crystal; space group; system; functional; remark; result; experiment
CSi2Ge2; Cm, monoclinic; -; r²SCAN; -; "density 4.231 g/cc; average nearest-neighbor distance 2.057 Å; lattice constant a 12.07 Å; b 3.603 Å; c lattice constant 8.845 Å; interaxial angle β in the conventional cell 119.4 degrees"; -
La-Ag-Cu-In compound LaAgCuIn3; P-6m2, hexagonal; -; r²SCAN; -; "density 8.009 g/cc; average nearest-neighbor distance 2.898 Å; lattice constant a 5.949 Å; c lattice constant 4.430 Å; average nearest-neighbor distance at the 8-coordinate In site 2.889 Å"; -
Ca4Mg4Sn3Ge (calcium magnesium tin germanide); I4mm, tetragonal; -; r²SCAN; -; "density 3.578 g/cc; average nearest-neighbor distance 2.982 Å; lattice constant a 6.466 Å; c lattice constant 15.24 Å; mean Sn–neighbor distance (9 nearest neighbors) 3.145 Å; mean Ge–neighbor distance (9 nearest neighbors) 3.093 Å"; -
MgYCu2; P4/mmm; -; r²SCAN; -; "density 5.501 g/cc; average nearest-neighbor distance 2.817 Å; lattice constant a 3.321 Å; c lattice constant 6.577 Å; average nearest-neighbor distance at the 8-coordinate Y site 2.980 Å"; -
BaAg2SiTeS2Se; Cm; -; r²SCAN; -; "density 5.173 g/cc; average nearest-neighbor distance 2.473 Å; lattice constant a 8.357 Å; b 9.693 Å; c lattice constant 6.574 Å; interaxial angle β in the conventional cell 128.2 degrees"; -
Ga4YBN6; P3m1, trigonal; -; r²SCAN; -; "density 5.565 g/cc; average nearest-neighbor distance 1.877 Å; lattice constant a 3.191 Å; c lattice constant 15.66 Å; average nearest-neighbor distance at the 4-coordinate B site 1.808 Å"; -
W3GeO8; Immm, orthorhombic; -; PBEsol; -; "density 9.726 g/cc; average nearest-neighbor distance 1.927 Å; lattice constant a 5.937 Å; b 6.433 Å; c lattice constant 6.724 Å; mean Ge–neighbor distance (6 nearest neighbors) 1.876 Å"; -
AuGaSe2 (gold gallium selenide); I-42d, tetragonal; -; r²SCAN; -; "density 7.182 g/cc; average nearest-neighbor distance 2.479 Å; lattice constant a 5.915 Å; c lattice constant 11.22 Å; average nearest-neighbor distance at the 4-coordinate Au site 2.605 Å"; -
Pd4La2CaSrAs4; C2/m, monoclinic; -; r²SCAN; -; "density 6.953 g/cc; average nearest-neighbor distance 2.731 Å; lattice constant a 18.25 Å; b 4.322 Å; c lattice constant 7.512 Å; interaxial angle β in the conventional cell 114.2 degrees"; -
Cd4Te3Se; Amm2, orthorhombic; -; r²SCAN; -; "density 5.358 g/cc; average nearest-neighbor distance 2.750 Å; lattice constant a 4.596 Å; b 11.23 Å; c lattice constant 10.94 Å; average nearest-neighbor distance at the 4-coordinate Cd site 2.801 Å"; -
Sc2ZnGeN4; Pm, monoclinic; -; r²SCAN; -; "density 4.544 g/cc; average nearest-neighbor distance 1.946 Å; lattice constant a 5.217 Å; b 3.336 Å; c lattice constant 5.962 Å; interaxial angle β in the conventional cell 90.17 degrees"; -
MgCa3O4; P-43m; -; r²SCAN; -; "density 2.694 g/cc; average nearest-neighbor distance 2.110 Å; lattice constant a 5.047 Å; average nearest-neighbor distance at the 4-coordinate Ca site 2.242 Å"; -
PtSe6Br2; P-1, triclinic; -; r2SCAN+rVV10; -; "density 5.660 g/cc; average nearest-neighbor distance 2.379 Å; lattice constant a 4.471 Å; b 7.558 Å; c lattice constant 8.026 Å; average nearest-neighbor distance at the 4-coordinate Pt site 2.424 Å"; -
ZnO (zinc oxide); P63/m, hexagonal; -; r²SCAN; -; "density 4.749 g/cc; average nearest-neighbor distance 1.899 Å; lattice constant a 7.712 Å; c lattice constant 3.315 Å; average nearest-neighbor distance at the 4-coordinate Zn site 1.978 Å"; ZnO (zincite, P63mc): density = 5.6 g/cm³
Ta-Ni-Al compound Ta2NiAl3; R-3m, rhombohedral; -; r²SCAN; -; "density 9.502 g/cc; average nearest-neighbor distance 2.593 Å; lattice constant a 5.077 Å; c lattice constant 11.78 Å; average nearest-neighbor distance at the 6-coordinate Ni site 2.450 Å"; -
Si3Ge3N8; Cc, monoclinic; -; r²SCAN; -; "density 4.327 g/cc; average nearest-neighbor distance 1.752 Å; lattice constant a 7.951 Å; b 13.84 Å; c lattice constant 5.779 Å; interaxial angle β in the conventional cell 90.56 degrees"; -
Ca2In4SiGe3; Cm; -; PBEsol; -; "density 5.388 g/cc; average nearest-neighbor distance 2.759 Å; lattice constant a 16.24 Å; b 4.427 Å; c lattice constant 7.628 Å; interaxial angle β in the conventional cell 118.0 degrees"; -
Zr3As4 (zirconium arsenide); I-43d, cubic; -; r²SCAN; -; "density 6.993 g/cc; average nearest-neighbor distance 2.788 Å; lattice constant a 8.166 Å; mean Zr–neighbor distance (8 nearest neighbors) 2.827 Å"; -
Ta-Rh compound Ta4Rh3; P6/mmm, hexagonal; -; r²SCAN; -; "density 15.16 g/cc; average nearest-neighbor distance 2.625 Å; lattice constant a 5.140 Å; c lattice constant 4.942 Å; average nearest-neighbor distance at the 12-coordinate Rh site 2.769 Å"; -
Ir-Sn compound Ir7Sn; Fm-3m, cubic; -; r²SCAN; -; "density 20.57 g/cc; average nearest-neighbor distance 2.754 Å; lattice constant a 7.790 Å; average nearest-neighbor distance at the 12-coordinate Sn site 2.754 Å"; -
Li4OCl2; I4/mmm, tetragonal; -; r²SCAN; -; "density 2.062 g/cc; average nearest-neighbor distance 2.077 Å; lattice constant a 3.806 Å; c lattice constant 12.75 Å; average nearest-neighbor distance at the 9-coordinate Cl site 2.689 Å"; -
CoSi2 (cobalt silicide); Cmce, orthorhombic; -; r²SCAN; -; "density 5.213 g/cc; average nearest-neighbor distance 2.322 Å; lattice constant a 10.33 Å; b 5.325 Å; c lattice constant 5.331 Å; average nearest-neighbor distance at the 9-coordinate Co site 2.348 Å"; CoSi2 (Fm-3m): density = 4.9 g/cm³ (300 K)
TiS2 (titanium sulfide); C2/m, monoclinic; -; r²SCAN; -; "density 3.193 g/cc; average nearest-neighbor distance 2.380 Å; lattice constant a 18.01 Å; b 3.428 Å; c lattice constant 5.660 Å; interaxial angle β in the conventional cell 90.80 degrees"; TiS2 (P-3m1): density = 3.28 g/cm³
Ti3GeO8; C222, orthorhombic; -; r²SCAN; -; "density 4.238 g/cc; average nearest-neighbor distance 1.909 Å; lattice constant a 5.307 Å; b 9.580 Å; c lattice constant 5.306 Å; mean Ti–neighbor distance (6 nearest neighbors) 1.954 Å"; -
ZnCu2SiO4; C2/m, monoclinic; -; r²SCAN; -; "density 5.713 g/cc; average nearest-neighbor distance 1.837 Å; lattice constant a 11.36 Å; b 2.815 Å; c lattice constant 5.222 Å; interaxial angle β in the conventional cell 98.06 degrees"; -
spinel MgV2O4; Fd-3m; -0.8% uniaxial strain along [001]; r²SCAN; not the ground state; "density 4.277 g/cc; average nearest-neighbor distance 1.974 Å; minimum first-shell distance around O 1.958 Å; maximum first-shell O–neighbour separation r_max 2.022 Å; mean strain normal to the load axis 0.400 %"; unstrained MgV2O4 (spinel, Fd-3m): density = 4.246 g/cm³ (X-ray density)
Ba3La4O9 (barium lanthanum oxide); R3, rhombohedral; -; r²SCAN; -; "density 5.830 g/cc; average nearest-neighbor distance 2.406 Å; lattice constant a 6.365 Å; c lattice constant 27.07 Å; mean La–neighbor distance (6 nearest neighbors) 2.458 Å"; -
SnSrSSe; P4/mmm, tetragonal; -; HSE06; -; "density 4.758 g/cc; average nearest-neighbor distance 3.007 Å; lattice constant a 4.292 Å; c lattice constant 6.013 Å; average nearest-neighbor distance at the 6-coordinate Sn site 3.025 Å"; -
Ti-Ni-In compound TiNi3In2; P4/mmm, tetragonal; -; r²SCAN; -; "density 8.628 g/cc; average nearest-neighbor distance 2.621 Å; lattice constant a 3.095 Å; c lattice constant 9.113 Å; average nearest-neighbor distance at the 12-coordinate In site 2.842 Å"; -
ZrSrP2O8; P-3, trigonal; -; PBEsol; -; "density 3.655 g/cc; average nearest-neighbor distance 1.677 Å; lattice constant a 5.245 Å; c lattice constant 7.034 Å; average nearest-neighbor distance at the 6-coordinate Zr site 2.058 Å"; -
Lu2HfO5 (lutetium hafnium oxide); Cmcm, orthorhombic; -; r²SCAN; -; "density 8.524 g/cc; average nearest-neighbor distance 2.094 Å; lattice constant a 4.045 Å; b 10.93 Å; c lattice constant 10.73 Å; average nearest-neighbor distance at the 6-coordinate Lu site 2.226 Å"; -
ZnHgMg2Te2Se2; Pmm2, orthorhombic; -; r²SCAN; -; "density 5.151 g/cc; average nearest-neighbor distance 2.598 Å; lattice constant a 4.353 Å; b 8.799 Å; c lattice constant 6.125 Å; mean Te–neighbor distance (4 nearest neighbors) 2.742 Å"; -